Calculated properties

| Crystal | Space group | Case | Theory | Lowest zone-center optical phonon frequency (negative if imaginary) [cm⁻¹] |
|---|---|---|---|---|
| InPdO2 | P63/mmc | - | optPBE-vdW | 40.01 |
| LaTi2Ir3 | P4/mmm | - | HISS | 79.16 |
| AuZr2Hf | P4/mmm | - | HSE | 73.77 |
| TiZrBe4 | Immm | -1% biaxial strain parallel to (001) | GGA-PBEsol | 90.80 |
| Ru5NbSi4 | P4/mmm | - | PET-MAD-S 1.6 (machine-learned potential) | 57.07 |
| Al3ZnBa | I4mm | - | HSE | 104.7 |
| Al3CoTi2 | P4/mmm | using the Mn2CoAl3 cell parameters | HISS | 152.0 |
| HfBi2MgO6 | R3 | shear strain of +3% between the [11-20] and [0001] directions | r²SCAN | 61.55 |